Calculated properties

Task: estimate the v2-sregTM result for YVO₃ [Pm3̄m].
Answer: near-Fermi-level density of states (DOS, window half-width ≈ 0.2 eV) 0.671 states/eV per atom and spin polarisation of the electronic states near the Fermi level 70.58 %

Experimentally, SrTe (Fm-3m) at ambient pressure has a refractive index of 2.408 (at 589 nm).
Q: What does rMGGAC give for B2 SrTe (P = 1 GPa)?
A: The threshold energy for strong absorption (10 per micrometer) is 2.506 eV, the reflectivity R(λ = 589 nm) is 23.43 %, the n at 589 nm is 2.876, the extinction coefficient k at 589 nm is 0.013, the n at 193 nm is 1.656 and the extinction coefficient k at 193 nm is 2.000.

Task: estimate the r2SCAN+D3(BJ) result for CuZrF₆ [P3̄].
Answer: near-Fermi-level density of states (DOS, window half-width ≈ 0.4 eV) 0.271 states/eV per atom, spin polarisation of the electronic states near the Fermi level -100 % and highest spin magnetic moment among all atomic sites 0.764 Bohr magnetons

Task: estimate the MS1 result for N [C222₁] (P = 2 GPa).
Answer: median optical transition energy 11.76 eV

Task: estimate the LDA result for Mo₃WTe₈ [Imm2].
Answer: hole eff. mass (directional harmonic avg.) 1.373 m_e

Q: What does HSE give for Hf2Ta3Si4 [P21/c]?
A: The near-Fermi-level density of states (DOS, window half-width ≈ 0.4 eV) is 0.273 states/eV per atom.

Q: What does r2SCAN+rVV10 give for TiZr₂C₂ [Immm] (constrained to the HfZr₂C₂ lattice)?
A: The calculated VBM–CBM gap is 0.00 eV.

Task: estimate the SevenNet-l3i5 (machine-learned potential) result for MnRhPd₆ [P4/mmm].
Answer: V/N 15.0 Å³ per atom

Q: What does HSE give for Cu2MnHfS4 [Fmm2] (remark: doubtful)?
A: The hole eff. mass (directional harmonic avg.) is 1.464 m_e.

Task: estimate the LDA result for CsTlNaYCl₆ [F4̄3m].
Answer: V/N 27.4 Å³ per atom

Q: What does PET-OMat-S (machine-learned potential) give for CaAlBSnO₆ [R3]?
A: The compression modulus is 96 GPa.

Task: estimate the LDA result for V4Cr [R-3m] (-3% uniaxial strain along [0001], other dimensions held).
Answer: calculated VBM–CBM gap 0.00 eV